Simulation summary

At the PBE level, a tetragonal ZnIn₂(101) slab in I4/mcm (d_slab = 4.2 Å) (remark: doubtful: it includes the strain energy of another functional's geometry) shows a surface energy per unit area of 0.46 J/m^2.